First-principles data

PBE+D3(BJ) run on monoclinic LiAuI4 (P21/c), +1.5% (001) biaxial strain, out-of-plane dimension fixed finished: calculated band gap = 0.53 eV
GW (G0W0@PBE) run on tetragonal barium titanium oxide (P4mm), +2% strain along [100], no Poisson relaxation finished: calculated smallest direct gap = 3.761 eV [experiment: unstrained BaTiO3 (tetragonal, P4mm): smallest direct gap = 3.05 eV (single crystal, 298 K, from k^2 extrapolation, optical absorption edge)]
SCAN run on hexagonal HfSiC2 (P63mc) finished: electron effective mass = 0.52 m_e
PBE+D3(BJ) run on hexagonal W2Se3Te (P-6m2), P3m1 ordered phase, 15% dissimilar pairs finished: formation energy = -0.41 eV/atom
DFT (PBE) run on Pt3Zn3SnSb (Pmm2), +0.75% biaxial strain in the (100) plane finished: longest distance from Sb to its first shell of neighbours = 3.098 Å, strain normal to the (100) plane = -1.087 %
DFT (PBEsol) run on gold (remark: doubtful) finished: elastic constant C11 = 193.9 GPa, elastic constant C12 = 165.7 GPa, Poisson's ratio (Hill average) = 0.430, longitudinal speed of sound in a polycrystal = 3.321 km/s [experiment: C11 = 186 GPa (single crystal, 298 K, adiabatic), C12 = 166 GPa (single crystal), Poisson's ratio = 0.43, longitudinal speed of sound = 3.355 km/s (cubic, 0 K)]
PET-OMat-S (machine-learned potential) run on LiAg3Cl4 (P-43m) finished: shear modulus (Hill average) = 4.58 GPa, Young's modulus (Hill average) = 13.02 GPa, elastic constant C11 = 30.72 GPa, elastic constant C12 = 25.79 GPa, elastic constant C44 = 6.94 GPa, Poisson's ratio (Hill average) = 0.421
r2SCAN+SOC run on ZrHfC2 (R-3m) finished: volume = 12.8 Å³/atom
DFT (r2SCAN) run on monoclinic HfZrSe2Te2 (P2/m) finished: volume = 29.9 Å³/atom
DFT (PBE) run on rhombohedral Zr3Mn3Bi2 (R32), ferromagnetic (0001) planes stacked antiferromagnetically finished: lattice constant a = 7.863 Å, lattice constant c = 8.885 Å, density = 8.970 g/cm³, mean distance to the nearest neighbour = 2.786 Å
DFT (PBE) run on monoclinic Pt2Ni2GeSi3 (Pm), ε_biax = +1% in the (010) plane finished: volume = 14.3 Å³/atom
PET-MAD-S 1.6 (machine-learned potential) run on tetragonal Cu15Al4 (P4/mmm), ε_biax = -3% in the (001) plane finished: volume = 12.1 Å³/atom
DFT (r2SCAN) run on matlockite (PbFCl) (remark: without LO-TO splitting) finished: highest zone-center phonon = 293 cm-1
DFT (PBE) run on zinc-blende gallium mononitride, under 4 GPa finished: calculated smallest direct gap = 1.937 eV [experiment: GaN (β, F-43m) at ambient pressure: band gap = 3.23 eV (300 K, direct)]
PBE+D3(BJ) run on trigonal W3MoS7Se (P3m1) finished: lattice constant a = 3.167 Å, lattice constant c = 24.41 Å, density = 7.448 g/cm³, mean distance to the nearest neighbour = 2.416 Å, shortest distance from S to its first shell of neighbours = 2.394 Å, longest distance from S to its first shell of neighbours = 2.410 Å
DFT (PBEsol) run on α-LiFeO2-type lithium indate, ε_biax = +2.4% in the (100) plane finished: volume = 11.2 Å³/atom
DFT (PBEsol) run on Ga2AlAs3 (P3m1), -1.5% biaxial strain in the (0001) plane finished: lattice constant a = 3.949 Å, lattice constant c = 19.76 Å, density = 4.866 g/cm³, mean distance to the nearest neighbour = 2.431 Å, shortest distance from Al to its first shell of neighbours = 2.431 Å, longest distance from Al to its first shell of neighbours = 2.457 Å
PET-MAD-S 1.6 (machine-learned potential) run on rhombohedral Pb4SeTe3 (R-3m) finished: formation energy = -0.56 eV/atom
DFT (PBEsol) run on monoclinic CoAu2Ag (C2/m), under uniaxial strain of -0.8% in the [100] direction finished: calculated band gap = 0.00 eV
SevenNet-l3i5 (machine-learned potential) run on tetragonal Sr2PNbO6 (P4/mmm) finished: lowest optical phonon at the zone centre (negative if imaginary) = -601.8 cm⁻¹
B3LYP run on beta-manganese(II) pyrovanadate, ε_biax = +3% in the (100) plane finished: magnetic moment = 0.91 μB/atom
HSE06@PBE run on monoclinic Al8P7As (Cm), ε_biax = +2% in the (010) plane finished: calculated smallest direct gap = 1.074 eV
hybrid DFT (HSE06) run on monoclinic Ge4SSeTe2 (Pm), ε_biax = -0.8% in the (001) plane finished: calculated smallest direct gap = 1.061 eV
DFT (PBE) run on Ge3C (P-4m2), +2% uniaxial strain along [100] finished: volume = 17.7 Å³/atom